First-principles data

Na$_6$S$_5$O (P3)
functional: r2SCAN meta-GGA
remark: doubtful
hole eff. mass (directional harmonic avg.): 2.347 m_e

Cd$_2$SSe (P$\bar{4}$m2)
functional: MS2
average volume per atom: 27.0 Å^3/atom

AlSn (P3m1)
functional: DFT-LDA
remark: doubtful
avg. Fermi velocity v$_F$: 10.29 10⁵ m/s

Sr₂SeSO₂ (Cc)
functional: DFT (PBEsol)
remark: doubtful: the cells may differ in a second way, such as a distortion that only some of them made, so their differences needn't come from the stated change
calculated E$_g$: 1.12 eV

MgSiAs$_2$O$_8$ (Amm2)
functional: HSE06@PBE
calculated E$_g$: 4.15 eV

rock salt zirconium(III) nitride
functional: LAK
c$_{44}$: 124.1 GPa
Voigt-Reuss-Hill Poisson ratio ν$_{VRH}$: 0.246
longitudinal sound speed in the polycrystalline material: 8.004 km s⁻¹
polycrystalline transverse sound velocity: 4.644 km s⁻¹
θ$_D$ from the mean sound velocity: 662.9 K
measured: C44 138 GPa (rock salt), Poisson's ratio 0.25, Debye temperature 515 K (B1, calorimetric, computed per mole of metal atoms only, low-temperature specific heat)

MoRu (R$\bar{3}$m), on the lattice of TaRu
functional: DFT (PBEsol)
D(E) averaged from about 0.2 eV below to about 0.2 eV above E$_F$: 1.236 states/eV per atom
avg. Fermi velocity v$_F$: 4.984 10⁵ m/s

Mg$_4$GeSnO$_8$ (P3m1)
functional: rigid-ion Morse (force field)
remark: without LO-TO splitting
highest phonon wavenumber at q = 0 (without LO–TO splitting): 880 cm^-1

Ti$_2$P (P$\bar{6}$2m)
functional: PW91
D(E) averaged from about 0.2 eV below to about 0.2 eV above E$_F$: 0.887 states/eV per atom

WSiC$_2$ (P$\bar{4}$m2)
functional: DFT (PBEsol)
enthalpy of formation: 0.46 eV/atom

Mn$_2$InB$_2$ (Cmmm)
functional: DFT (PBEsol)
d$_{max}$ from In to its first coordination shell: 2.866 angstrom

Rb2SnBrClI4 (I4mm)
functional: DFT (PBEsol)
enthalpy of formation: -1.18 eV/atom

Tl2Ga2SeTe3 (Fmm2), +1.5% uniaxial strain along [100]
functional: DFT (PBEsol)
strain energy E$_s$: 1.210 meV atom⁻¹
σ (uniaxial, tension positive): 0.950 GPa

strontium tin oxide (Pm$\bar{3}$m), at 20 GPa
functional: DFT-LDA
lowest zone-center optical phonon frequency (negative if imaginary): 115.4 cm^-1
average high-frequency dielectric constant: 4.003
orientationally averaged refractive index in the long-wavelength limit: 2.001
linear birefringence (e-ray index minus o-ray index): 0.000

dititanium carbide (R$\bar{3}$m)
functional: DFT (PBE)
D(E) averaged from about 0.2 eV below to about 0.2 eV above E$_F$: 0.641 states/eV per atom
avg. Fermi velocity v$_F$: 2.871 10⁵ m/s

cobalt(II) tantalate (P4$_2$/mnm), no spin
functional: revTPSS
remark: doubtful: it includes the strain energy of another functional's geometry
E − E(FM start): 812.3 meV per Co atom